[r2SCAN meta-GGA] film of PdCu3 on SiGe(001): areal energy density of the interface = 0.08 J m-2
[r2SCAN+rVV10] SnSe(100) (Pnma)/trigonal Te(10-10): work of separation = 0.35 J m-2, shortest distance across the interface = 3.38 Å, dipole-induced potential shift at the interface = -0.06 eV
[r2SCAN+rVV10] orthorhombic PtSi(101)/hexagonal Mg3BN3(10-10) (remark: this method failed a lab check: work of separation): work of separation = 1.64 J m-2
[r2SCAN+rVV10] monoclinic ZrTe3(001)/trigonal Nd2O2Se(01-11) (remark: this method failed a lab check: work of separation): work of separation = 0.45 J m-2